DFT results

DD-r2SCAN predicts that Pt on Ga's site in β-Ga2O3 (space group C2/m) (on the Ga site with 6 O neighbours at a mean 2.00 Å, net spin 1 μB at charge 0 and 0 μB at charge -1) (remark: a lower electronic state was found; such values missed their lab check) has a relaxation energy in charge state 0, from the equilibrium geometry of charge state -1 of 1.57 eV, a Huang–Rhys factor on the q = 0 potential energy surface, starting from the q = -1 structure of 35, an effective harmonic phonon energy of the q = 0 potential energy curve in the 0/-1 configuration coordinate diagram of 41 meV, a relaxation energy in charge state -1, from the equilibrium geometry of charge state 0 of 1.57 eV, a Huang–Rhys factor on the q = -1 potential energy surface, starting from the q = 0 structure of 42 and an effective harmonic phonon energy of the q = -1 potential energy curve in the 0/-1 configuration coordinate diagram of 33 meV. LDA on PBEsol geometries predicts that randomly placed V atoms on Si sites in VSi2 (vanadium disilicide) (space group P6222) (3.2 per 100 lattice sites, or 5% of the Si sites) has an electronic density of states at the Fermi energy, N(EF) of 0.59 states/(eV atom). PBEsol ΔSCF on r2SCAN+rVV10 geometries gives a surface Ti atom (bonded to 5 N, and to N of the adsorbate; level with the adsorbate-free surface's top heavy atom; one of 2 alike) beside intact adsorbed Zr(NMe2)4 on TiN(100) (clean surface) (coverage 0.86 per nm²) (remark: its lab check passed, but had no case like this) a Ti 2p3/2 binding energy shift relative to the substrate peak of 0.14 eV. BEEF-vdW on rescaled rev-vdW-DF2 geometries predicts that an interstitial N atom beneath the Rh(111) surface (the most weakly bound atom of an adsorbed layer of 10.6 N atoms/nm² (6 per cell), with the others left on the surface, most stable site up to 2.15 Å deep) (remark: the same calculation in rev-vdW-DF2 missed its lab check on pure metals; reference state: metastable, as a structure with two adatoms bonded lies lower) has an E_rel with respect to N_ads of -0.10 eV. r2SCAN+rVV10 predicts that W(CO)6 adsorbed on bare monoclinic ZrO2(-111) (coverage 0.75 per nm², intact) has a shortest O-Zr bond length between adsorbate and surface of 2.20 Å, a shortest C-O bond length between adsorbate and surface of 1.32 Å, a largest change in tungsten-carbon bond length on adsorption of 0.170 Å and a largest change in carbon-oxygen bond length on adsorption of 0.132 Å. DFT-PBEsol predicts that polar orthorhombic (Pca21) HfO2 with W on 12.5% of the cation sites and compensating vacancies on 6.25% of the cation sites (stress-free, one quasi-random Hf26W4O64 cell, single domain, axis 1 the long one and 3 along the polarization as counted from fluorite) (remark: not checked against measurements) has a piezoelectric tensor component e33 of -1.68 C/m2, a piezoelectric tensor component e31 of -2.85 C/m2, a piezoelectric tensor component e32 of -2.08 C/m2, a piezoelectric tensor component e15 of -0.59 C/m2 and a piezoelectric tensor component e24 of 0.51 C/m2. RPBE//rev-vdW-DF2 predicts that the reaction IrF6(g) + 3 HCOOH(g) → Ir(s) + 3 CO2(g) + 6 HF(g) (remark: this method missed its lab check, putting depositions too far uphill) has an electronic energy change of the reaction, ΔE of -6.31 eV, a ΔG at 200 °C with each gas at 1 bar of -9.66 eV, a ΔG at 300 °C with each gas at 1 bar of -10.31 eV and a ΔG at 400 °C with each gas at 1 bar of -10.97 eV. ωB97M-V//ωB97X-D3(BJ) predicts that the gas-phase dissociation EtCpH⁺ → EtCp + H⁺ (parent molecule: 1-ethylcyclopentadiene) (remark: not checked against measurements) has a 0 K dissociation energy of 9.07 eV. r2SCAN+rVV10 on rev-vdW-DF2 geometries predicts that an ordered monolayer of the alcohol C12H26O (R-OH → RO* + H*, R = dodecyl, H* on a surface anion) on bare monoclinic HfO2(-111) (2.29 molecules per nm², 1 per cell) (remark: not checked against measurements) has an energy change per molecule on reaction of the gas with the uncoated surface (negative if energy is released) of -2.67 eV. r2SCAN+rVV10 on rescaled r2SCAN geometries predicts that O trapped at a vacancy of Si in Ni3Si (trinickel silicide) (space group Pm-3m) (O next to 4 Ni, including the vacancy's formation, O taken from H2O with release of H2, removed Si referred to the pure element) (remark: not checked against measurements) has an E_sol (no ZPE) of 5.80 eV and a heat of solution with the ZPE correction calculated in r2SCAN of 5.56 eV. r2SCAN ΔSCF on HSE06 geometries gives a Si atom (bonded to 4 Si at 2.38 to 2.54 Å; 1.4 Å from the defect's centre; 0.3 Å into the Si0.75Ge0.25 from the interface) at an O vacancy (charge 0; 0.9 Å into the amorphous SiO2 from the interface) in a stack of SiO2-capped Si0.75Ge0.25(110) pseudomorphically strained to silicon (remark: atoms' shifts narrowly missed their lab check; one small model of the interface; the frozen core made Si's shifts 12% too large in test molecules) a Si 2p core-level shift (CLS) referenced to the same atom in the defect-free cell of -0.63 eV. transition-state theory on HSE06-D3(BJ)//r2SCAN+rVV10 gives the reaction BuSH → SBu* + H* (by S-H scission, opening one of the surface's Si-Ge bonds; BuSH = butanethiol) on Si0.5Ge0.5(100), with OH on each dimer's Si and H on its Ge, on alternate sides of the row (1.22 nm² cell, gas at 10 Pa) (remark: r2SCAN+rVV10 missed its lab check on sticking probabilities; one random arrangement of the alloy) an Ea(from adsorbed state, 250 °C) in the Arrhenius rate law of 1.24 eV, a lg(k/s⁻¹) for the reaction starting from the adsorbed state, 250 °C of 0.1, a log10 of the back-reaction rate constant in s⁻¹ at 250 °C of -0.7 and a log10(forward TOF / s⁻¹) at 250 °C, without the back reaction of -6.7. r2SCAN+rVV10//rev-vdW-DF2 predicts that *MoCl4 → *MoCl3 + *Cl on Mo(110) predosed with chlorine to 8.0 atoms nm⁻² (1.12 nm² cell) (remark: the same calculation in rev-vdW-DF2 missed its lab check on clean surfaces' barriers; the layer rearranges into a higher form than its reference, and a lower one may exist; an adsorbed state may be short-lived; the barrier may be far too high, as the path may not begin at the reactant's lowest pose) has a transition-state energy relative to the adsorbed reactant of 0.36 eV. PBE0-D3(BJ) gives the gas-phase reaction SiI3OC(CH3)(CHC(CH3)(O)) → CH3CCC(CH3)O + SiI3OH (remark: not checked against measurements) a heat of reaction, ΔH, at 298 K of 166.3 kJ mol⁻¹ and a reaction entropy at 298 K and 1 bar of 229 J/(mol K). optB88-vdW//rev-vdW-DF2 gives N(CH3)3/Ru(0001) (1.02 nm² cell) an average chemisorption or physisorption energy per adsorbate at 1.0 per nm², negative if bound of -1.35 eV, an average chemisorption or physisorption energy per adsorbate at 2.0 per nm², negative if bound of -1.17 eV and an average chemisorption or physisorption energy per adsorbate at 2.9 per nm², negative if bound of -1.02 eV. HSE06 on r2SCAN geometries gives an In atom (neighbours O at 2.06, 2.08, 2.11, 2.15 and 2.44 Å; nearest metal In at 3.26 Å; 5.48 Å from the defect) at an O vacancy holding one H (charge 0; as H on metal; the missing O was bonded to 2 In and 1 Ga; nearest metals Ga at 1.9 Å, In at 2.2 Å, In at 2.3 Å, In at 3.4 Å and In at 3.5 Å) in In-Ga-O in the amorphous phase (In:Ga at. ratio 2:1) (remark: a learned potential made the glass; this form is never the stable one in HSE06) a s contribution to the local spin moment in the PAW sphere of 0.002 electrons, a p contribution to the atom's net spin in its projector augmented-wave (PAW) sphere of 0.000 electrons and a d-projected spin population within the atomic PAW sphere of 0.000 electrons.